Simulation summary

a short-circuited Cu(111)/wurtzite ZnO(0001)/Cu(111) capacitor (monodomain ferroelectric 8 cation layers thick, fcc Cu constrained to its in-plane lattice, abrupt interfaces) was studied in r²SCAN+rVV10 (remark: not checked against measurements; sensitive to the k-mesh; a band edge is near the Fermi level in r2SCAN+rVV10, so carriers may spill into the film), where its electric displacement D at the film center equals 88.1 μC/cm².